Formula; System; Theory; Remark; Result
180° (11-20) domain wall in the R3c phase of LiTaO3; 180° Y wall under -3% basal-plane biaxial strain; HSE06 on r2SCAN+rVV10 geometries; not checked against measurements; "computed band gap (of a single domain, on the supercell's k-mesh) 5.52 eV; computed band gap (with the walls, on the supercell's k-mesh) 5.15 eV; valence band edge relative to a single domain's 0.06 eV; conduction band edge relative to a single domain's -0.32 eV"
a 4-layer stack of WS2 in AbA CaC BcB CbC stacking; sites lettered from the bottom, anions in capitals; HSE06 on r2SCAN+rVV10 geometries; not checked against measurements; computed band gap 1.72 eV
Be-doped rocksalt Al0.67Sc0.33N with 18.8% cation substitution and charge-compensating vacancies on 6.25% of the nitrogen sites; 0 GPa, Al23Sc16Be9N45 quasirandom supercell, single configuration; r2SCAN+rVV10; the same calculation in HSE06 missed its lab check; computed band gap (counting any defect levels) 1.71 eV
rutile-type TiO2 with 2 substitutional Y on the Ti sublattice and 1 vacancy on the O sublattice per 24-formula-unit cell; most stable of the configurations tested, unstressed, P1 space group; HSE06 on r2SCAN+rVV10 geometries; "not checked against measurements; the rutile cell can't hold a distortion that may lower it"; computed band gap 3.72 eV
rocksalt-structured GaN with substitutional Sc at a cation fraction of 33.3%; 0 GPa, Ga32Sc16N48 quasirandom supercell, single configuration; HSE06 on r2SCAN+rVV10 geometries; this method missed its lab check; computed band gap (counting any defect levels) 3.05 eV
superlattice of alternating (001) layers of perovskite SrTiO3 and LaAlO3; P4bm phase, 2/2 cation-layer periodicity, no external stress; HSE06 on r2SCAN+rVV10 geometries; not checked against measurements; computed band gap 3.18 eV
m-HfO2 (P21/c) with 25 cat.% Zr filling consecutive cation layers one by one along the polar phase's a axis; fully relaxed Hf24Zr8O64 supercell; HSE06 on r2SCAN+rVV10 geometries; -; computed band gap (counting any defect levels) 5.43 eV
wurtzite AlN with 8.33% Ca and 8.33% Hf on the cation sublattice; (0001)-oriented film at -2% biaxial strain, single Al40Ca4Hf4N48 special quasirandom structure; LDA; the same calculation in HSE06 missed its lab check; computed band gap (counting any defect levels) 2.41 eV
titanium-doped ZrO2 in the polar Pca2_1 phase, Ti on 12.5% of cation sites; (111)-oriented film at +2% biaxial strain, single Zr28Ti4O64 special quasirandom structure; HSE06 on r2SCAN+rVV10 geometries; "not checked against measurements; the polar phase is strongly distorted"; computed band gap (counting any defect levels) 4.77 eV
Pbca-Hf0.5Zr0.5O2 (antipolar orthorhombic polymorph); epitaxial constraint: polar phase (001), biaxial strain -1%, orientation of lowest energy for this phase, 1 SQS, Hf16Zr16O64; HSE06 on r2SCAN+rVV10 geometries; not checked against measurements; computed band gap 5.68 eV
CaZrO3 with the perovskite structure; biaxially strained (001) film, ε = 0%, Pnma structure; DD-PBE0 on r2SCAN+rVV10 geometries; not checked against measurements; computed band gap 6.09 eV
yttrium–germanium co-doped tetragonal ZrO2 (P42/nmc), on 6.25% and 3.12% of cation sites respectively, with 1.56% of O sites vacant as compensation; 0 GPa, Zr29Y2GeO63 quasirandom supercell, single configuration; r2SCAN; not checked against measurements; computed band gap (counting any defect levels) 4.57 eV
lanthanum-doped wurtzite AlN (8.33% of cation sites); (0001)-oriented film at +2% biaxial strain, single Al44La4N48 special quasirandom structure; r2SCAN+rVV10; the same calculation in HSE06 missed its lab check; computed band gap (counting any defect levels) 3.34 eV
antipolar orthorhombic (Pbca) Hf0.75Zr0.25O2; stress-free, one quasi-random Hf24Zr8O64 cell; HSE06 on r2SCAN+rVV10 geometries; -; computed band gap 5.77 eV
wurtzite GaN with 4.17% Zn and 4.17% Ti on the cation sublattice; 0 GPa, one Ga44Zn2Ti2N48 quasirandom supercell, lowest of the unconstrained ferroelectric switching paths found, 48 formula units; HSE06 on r2SCAN+rVV10 geometries; -; computed band gap (at the transition state) 3.02 eV
Al/Ta-codoped ZrO2 in the antipolar Pbca phase, 12.5 cation% Al and 12.5 cation% Ta; 0 GPa, Zr24Al4Ta4O64 quasirandom supercell, single configuration; HSE06 on r2SCAN+rVV10 geometries; not checked against measurements; computed band gap (counting any defect levels) 4.95 eV